DFT results

formula & case & functional & remark & result \\
\hline
an As vacancy near the interface of Al2O3 on As-terminated GaAs(001) & 9.4 Å into the GaAs from interface 1, the upper As-terminated (001) face of GaAs against Al2O3, at a site bonded to 4 Ga & HSE06 & one site in one model; a metastable level; the defect moves or rebonds away from this site; not converged with the cell's size; this method missed its lab check & vertical charge transition level above the GaAs VBM (charge -2 → -3) 1.15 eV; E$_{relax}$ after vertical transition (-2 → -3) 0.45 eV; vertical charge transition level above the GaAs VBM (charge -3 → -2) 0.53 eV; E$_{relax}$ after vertical transition (-3 → -2) 0.16 eV; total mass-weighted displacement, -2/-3 7.2 amu^½ Å \\
As vacancy near the interface of pseudomorphic In$_{0.5}$Ga$_{0.5}$P on GaAs(001) & d = 2.1 Å from interface 1 into GaAs, NN: 4 Ga & HSE06 & one site in one model; a metastable level; this method missed its lab check; includes rebonding & vertical charge transition level above the GaAs VBM (charge 0 → -1) 1.23 eV; E$_{relax}$ after vertical transition (0 → -1) 0.53 eV; vertical charge transition level above the GaAs VBM (charge -1 → 0) 0.11 eV; E$_{relax}$ after vertical transition (-1 → 0) 0.58 eV; total mass-weighted displacement, 0/-1 10.9 amu^½ Å \\